DFT results

rVV10 predicts that triclinic CuH$_{4}$CoO$_{4}$ in P$\bar{1}$ has a largest on-site spin moment of 2.550 Bohr magnetons.

DFT-PBEsol predicts that HfVNi6 in P-6m2 has a formation energy of -0.4 eV per atom.

DFT-PBE gives tetragonal ordered Ba$_{0.5}$Ca$_{0.5}$TiO$_{3}$ in P4/mmm (in the BaSrTi$_{2}$O$_{6}$ lattice) a computed minimum direct energy gap of 2.062 eV.

PET-MAD-S 1.6 (machine-learned potential) gives orthorhombic Cu$_{3}$Ni$_{3}$In$_{2}$Sb$_{2}$ in Pmm2 a V/N of 16 Å³/atom.

SevenNet-0 (machine-learned potential) gives tetragonal Ga$_{2}$Ni$_{2}$Sn in P4/mbm a V/N of 15 Å³/atom.

r²SCAN+rVV10 predicts that monoclinic Zr$_{8}$C$_{3}$N$_{5}$ in C2/m (54% unlike-species pairs, C2/m ordering) has a computed E$_{gap}$ of 0.0 eV.

DFT-PBEsol predicts that Sr3Zr2O7 in I4/mmm has a V/N of 15 Å³/atom.

DFT-PBE gives orthorhombic TiW$_{3}$ in Ama2 an electronic density of states near the Fermi level (within about 0.2 eV) of 0.905 states/eV per atom.

rSCAN predicts that monoclinic Al$_{4}$HfGeSi$_{2}$O$_{14}$ in Cm (remark: doubtful: it includes the strain energy of another functional's geometry) has a formation energy of -3.1 eV per atom.

RPBE gives cubic LiCaPb$_{2}$ in F$\bar{4}$3m a lowest optical phonon frequency at Γ (imaginary shown as negative) of 59.25 cm⁻¹.

DFT-PBEsol predicts that orthorhombic Fe$_{2}$MnPtNi$_{4}$ in Pmm2 (remark: not the ground state) has a ρ of 10.72 g/cm³, a mean nearest-neighbor separation of 2.486 Å, a lattice constant a of 3.576 Å, a b lattice parameter of 3.592 Å, a lattice parameter c of 7.190 Å and a Mn-site bond length averaged over the 12 nearest neighbours of 2.557 Å.

DFT-r2SCAN gives CoPdSbAs in Pmm2 (+2.4% biaxial strain in the (001) plane) (remark: doubtful) a total energy per atom referenced to zero strain of 10.37 meV per atom.